Q: What does r2SCAN + spin-orbit coupling give for In4SiS4 (space group Cc, monoclinic) (remark: The undoped crystal's own electrons and holes change the coefficient by 10 μV/K or more up to 10¹⁸ per cm³ at 900 K, and the second set's often at heavier doping and lower temperature too. Those values hang on the gap, and on giving electrons and holes the same relaxation time. r2SCAN usually makes a gap too narrow. HSE06 gives these bands a gap of 1.18 eV)?
A: The intrinsic σ/τ along the most conductive axis at 600 K is 0.0011 ×10¹⁸ per Ω m s, the intrinsic σ/τ along the most conductive axis at 900 K is 0.044 ×10¹⁸ per Ω m s, the electrical conductivity divided by relaxation time (undoped, second-best conducting axis, 600 K) is 0.00076 ×10¹⁸ per Ω m s, the electrical conductivity divided by relaxation time (undoped, second-best conducting axis, 900 K) is 0.030 ×10¹⁸ per Ω m s, the smallest eigenvalue of the σ/τ tensor at zero doping and 600 K is 0.00032 ×10¹⁸ per Ω m s and the smallest eigenvalue of the σ/τ tensor at zero doping and 900 K is 0.013 ×10¹⁸ per Ω m s.

Q: What does r²SCAN give for BiInO3 (space group R-3) (at 300 K)?
A: The lattice component of thermal conductivity (κl) is 3.1 W/(m K), the lattice thermal conductivity without isotope scattering is 3.1 W/(m K), the lattice contribution to the thermal conductivity with 100 nm grains is 2.4 W/(m K), the phonon thermal diffusivity Dph is 1.3 mm²/s, the heat capacity at constant volume (Cv) is 2.45 MJ/(m³ K) and the heat-capacity-weighted relative anharmonic linewidth (% of phonon frequency) is 5.0.

Task: estimate the r2SCAN+U result for V2OF4 (space group C2/c, monoclinic).
Answer: cV(298 K) 0.728 kJ/(kg K)

Task: estimate the r2SCAN+U result for MnP2O8 (space group C2/c, monoclinic) (600 K).
Answer: phonon frequency below which 50% of the heat is carried for a grain size of 100 nm 98 cm^-1 and phonon frequency below which 90% of the heat is carried for a grain size of 100 nm 335 cm^-1

Task: estimate the HSE result for HoAsO4 (space group I41/amd).
Answer: ε_inf 3.22, refractive index 1.79, birefringence δ 0.111, reflectance in the transparent region below the gap 0.081 and electronic contribution to the polarizability 7.85 Å³ per formula unit

Task: estimate the r2SCAN+rVV10 result for K3I2Br (space group P-3m1, trigonal).
Answer: K RMS displacement per axis at 298 K 0.177 Å, I RMS displacement per axis at 298 K 0.173 Å and Br RMS displacement per axis at 298 K 0.171 Å

Q: What does r²SCAN give for OsTe2 (space group Pnnm, orthorhombic)?
A: The Os RMS displacement per axis at 298 K is 0.053 Å and the Te RMS displacement per axis at 298 K is 0.059 Å.

Q: What does r2SCAN+rVV10 give for K2PaSe3 (space group C2/m, monoclinic) (300 K)?
A: The phonon frequency below which 50% of the heat is carried for a grain size of 100 nm is 42 cm^-1 and the phonon frequency below which 90% of the heat is carried for a grain size of 100 nm is 104 cm^-1.